DFT results

hexagonal Nd₅Co₂₁B₄ (P6/mmm, no. 191) by r²SCAN => plasma energy 2.50 eV, RMS Fermi velocity 2.08 ×10⁵ m/s, ρλ 22.3 ×10⁻¹⁶ Ω m², lowest plasma frequency ωp 2.29 eV, largest intraband plasma frequency 2.86 eV, resistivity–mean free path product along the best axis 20.8 ×10⁻¹⁶ Ω m²
hexagonal Zr₆FeAl₂H₁₀ (P6̄2c, no. 190) by r²SCAN => plasma energy 1.34 eV, RMS Fermi velocity 1.61 ×10⁵ m/s, ρλ 48.2 ×10⁻¹⁶ Ω m², lowest plasma frequency ωp 1.18 eV, largest intraband plasma frequency 1.62 eV, resistivity–mean free path product along the best axis 32.7 ×10⁻¹⁶ Ω m²
MnP-type molybdenum monoarsenide by r²SCAN => plasma energy 3.06 eV, RMS Fermi velocity 3.38 ×10⁵ m/s, ρλ 19.0 ×10⁻¹⁶ Ω m², lowest plasma frequency ωp 2.44 eV, largest intraband plasma frequency 3.35 eV, resistivity–mean free path product along the best axis 15.5 ×10⁻¹⁶ Ω m²
tetragonal Mg₁₄InSn (P4/mmm, no. 123) by r²SCAN => plasma energy 6.65 eV, RMS Fermi velocity 10.0 ×10⁵ m/s, ρλ 11.6 ×10⁻¹⁶ Ω m², lowest plasma frequency ωp 6.61 eV, largest intraband plasma frequency 6.71 eV, resistivity–mean free path product along the best axis 11.5 ×10⁻¹⁶ Ω m²
HfTiPd (I4mm) by r²SCAN => plasma energy 4.53 eV, RMS Fermi velocity 4.90 ×10⁵ m/s, ρλ 12.0 ×10⁻¹⁶ Ω m², lowest plasma frequency ωp 4.13 eV, largest intraband plasma frequency 4.72 eV, resistivity–mean free path product along the best axis 11.2 ×10⁻¹⁶ Ω m²
tetragonal Ti₃Ni₂Ru (P4/mmm, no. 123) by r²SCAN => plasma energy 3.69 eV, RMS Fermi velocity 2.91 ×10⁵ m/s, ρλ 11.7 ×10⁻¹⁶ Ω m², lowest plasma frequency ωp 2.48 eV, largest intraband plasma frequency 4.17 eV, resistivity–mean free path product along the best axis 8.80 ×10⁻¹⁶ Ω m²
monoclinic FeNiP₆ (C2/m, no. 12) by r²SCAN => plasma energy 0.77 eV, RMS Fermi velocity 2.64 ×10⁵ m/s, ρλ 245 ×10⁻¹⁶ Ω m², lowest plasma frequency ωp 0.57 eV, largest intraband plasma frequency 0.94 eV, resistivity–mean free path product along the best axis 170 ×10⁻¹⁶ Ω m²
Y2RuIr3Ga4 (P-4m2) by r²SCAN => plasma energy 3.60 eV, RMS Fermi velocity 4.51 ×10⁵ m/s, ρλ 18.1 ×10⁻¹⁶ Ω m², lowest plasma frequency ωp 2.80 eV, largest intraband plasma frequency 3.94 eV, resistivity–mean free path product along the best axis 15.3 ×10⁻¹⁶ Ω m²